Calculated properties

[HSEsol] PdNiIn3 in P-3m1, (10-10) surface, 15.4 Å film: density of electronic states g(E) within roughly 0.2 eV on either side of the Fermi level = 0.308 states/eV per atom
[HSE12s] V5Cr in P63/mmc, (10-10) surface, 8.5 Å film: density of electronic states g(E) within roughly 0.2 eV on either side of the Fermi level = 0.769 states/eV per atom
[hybrid DFT (HSE06)] Fe₆PtPdNi₂ in P4mm: density of electronic states g(E) within roughly 0.2 eV on either side of the Fermi level = 0.308 states/eV per atom, spin polarization around the Fermi energy = -31.28 %, largest single-site spin moment (m_max) = 3.501 μ_B
[optPBE-vdW] YNi2Zn4 in P42/mnm, (001) surface, 6.0 Å film: density of electronic states g(E) within roughly 0.2 eV on either side of the Fermi level = 0.514 states/eV per atom
[DFT (PBEsol)] Li₂IrSi₃ in P6₃/mmc, (10-10) surface plane, 12.9 Å thick film: density of electronic states g(E) within roughly 0.2 eV on either side of the Fermi level = 0.267 states/eV per atom
[DFT (r2SCAN)] Ir4Ni in I4/m, (100) surface, 6.0 Å film: density of electronic states g(E) within roughly 0.2 eV on either side of the Fermi level = 1.447 states/eV per atom
[DFT (r2SCAN)] Nb₂PdSi₂ in P4/mbm, (100) surface plane, 19.1 Å thick film: density of electronic states g(E) within roughly 0.2 eV on either side of the Fermi level = 0.671 states/eV per atom
[hybrid DFT (HSE06)] U₂BiN₂ in I4/mmm: density of electronic states g(E) within roughly 0.2 eV on either side of the Fermi level = 0.518 states/eV per atom, spin polarization around the Fermi energy = 55.58 %, largest single-site spin moment (m_max) = 1.384 μ_B
[r²SCAN+SOC] AuAg₄In in C2/m, (100) surface plane, 8.7 Å thick film: density of electronic states g(E) within roughly 0.2 eV on either side of the Fermi level = 0.272 states/eV per atom
[DFT (PBEsol)] MgIn3Sn2 in Cmmm, (010) surface, 21.4 Å film (remark: doubtful): density of electronic states g(E) within roughly 0.2 eV on either side of the Fermi level = 0.423 states/eV per atom
[TASK] Sc₃TeSe in P2₁/m, (010) surface plane, 5.8 Å thick film (remark: doubtful: the cell's symmetry or starting geometry may have kept it from a lower structure): density of electronic states g(E) within roughly 0.2 eV on either side of the Fermi level = 0.846 states/eV per atom
[DFT (r2SCAN)] BaSc2As2 in I4/mmm, (101) surface, 4.2 Å film: density of electronic states g(E) within roughly 0.2 eV on either side of the Fermi level = 1.476 states/eV per atom
[GAM] Y3NiAl3Ge2 in P-62m, (10-10) surface, 6.0 Å film: density of electronic states g(E) within roughly 0.2 eV on either side of the Fermi level = 0.447 states/eV per atom
[DFT (r2SCAN)] WPt3 in Pmmn: density of electronic states g(E) within roughly 0.2 eV on either side of the Fermi level = 0.581 states/eV per atom
[mTASK] WReSe₄ in Pmmn, isolated sheet, 1L: density of electronic states g(E) within roughly 0.2 eV on either side of the Fermi level = 0.404 states/eV per atom
[hybrid DFT (HSE06)] AgSO4 in I-4, (100) surface, 11.7 Å film: density of electronic states g(E) within roughly 0.2 eV on either side of the Fermi level = 0.419 states/eV per atom
[hybrid DFT (HSE06)] Sc₂Au₃Ag, film with its surfaces parallel to the (110) planes, thickness ≈ 12 Å: density of electronic states g(E) within roughly 0.2 eV on either side of the Fermi level = 0.449 states/eV per atom
[DFT (r2SCAN)] V3W3Ge2 in R32, (10-10) surface, 5.9 Å film: density of electronic states g(E) within roughly 0.2 eV on either side of the Fermi level = 0.886 states/eV per atom
[N12] YZrBi in P4/nmm, (100) surface plane, 4.3 Å thick film: density of electronic states g(E) within roughly 0.2 eV on either side of the Fermi level = 1.578 states/eV per atom
[hybrid DFT (HSE06)] Co₂Ni₇ in P-31m, (11-20) surface plane, 6.4 Å thick film (remark: doubtful: the run may have ended in a false, metastable or unconverged electronic or spin state): density of electronic states g(E) within roughly 0.2 eV on either side of the Fermi level = 0.259 states/eV per atom, spin polarization around the Fermi energy = -18.82 %, largest single-site spin moment (m_max) = 2.143 μ_B
[hybrid DFT (HSE06)] YAu₂Ga₂ in I4/mmm: density of electronic states g(E) within roughly 0.2 eV on either side of the Fermi level = 0.393 states/eV per atom
[DFT (LDA)] ZrTa₂Al₄ in I4/mmm, (101) surface plane, 12.6 Å thick film: density of electronic states g(E) within roughly 0.2 eV on either side of the Fermi level = 0.594 states/eV per atom
[HSE12] LaRu₂GeSi in I4mm: density of electronic states g(E) within roughly 0.2 eV on either side of the Fermi level = 0.288 states/eV per atom
[r²SCAN+SOC] ordered W₀.₅Mo₀.₅ in Amm2, (010) surface plane, 4.4 Å thick film (remark: doubtful): density of electronic states g(E) within roughly 0.2 eV on either side of the Fermi level = 0.877 states/eV per atom
[HISS] Ga₅Ge in Cmmm, (010) surface plane, 11.9 Å thick film (remark: doubtful): density of electronic states g(E) within roughly 0.2 eV on either side of the Fermi level = 0.344 states/eV per atom
[DFT (r2SCAN)] TiNb₃C₂N₂ in I4/mmm, (100) surface plane, 6.6 Å thick film: density of electronic states g(E) within roughly 0.2 eV on either side of the Fermi level = 0.401 states/eV per atom
[DFT (r2SCAN)] SrRh₂Bi₂ in P2₁/m: density of electronic states g(E) within roughly 0.2 eV on either side of the Fermi level = 0.584 states/eV per atom
[r²SCAN+rVV10] TaWCo4 in P63mc, (10-10) surface, 4.0 Å film: density of electronic states g(E) within roughly 0.2 eV on either side of the Fermi level = 0.804 states/eV per atom, spin polarization around the Fermi energy = -25.66 %, largest single-site spin moment (m_max) = 1.905 μ_B
[DFT (PBEsol)] IrPt₄Ni₅ in P4/mmm, (101) surface plane, 10.6 Å thick film: density of electronic states g(E) within roughly 0.2 eV on either side of the Fermi level = 1.632 states/eV per atom, spin polarization around the Fermi energy = -34.94 %, largest single-site spin moment (m_max) = 0.776 μ_B
[r²SCAN+rVV10] TaNi₄Ga in C2/m, (010) surface plane, 11.7 Å thick film: density of electronic states g(E) within roughly 0.2 eV on either side of the Fermi level = 0.658 states/eV per atom
[WC] HfTa2MoC4 in C2/m, (010) surface, 7.9 Å film: density of electronic states g(E) within roughly 0.2 eV on either side of the Fermi level = 0.493 states/eV per atom
[hybrid DFT (HSE06)] MgIn₂As₂, film with its surfaces parallel to the (10-10) planes, roughly 10 angstroms thick, using the ordered phase's crystallographic axes, outermost indium atoms replaced by gallium (remark: doubtful): density of electronic states g(E) within roughly 0.2 eV on either side of the Fermi level = 0.462 states/eV per atom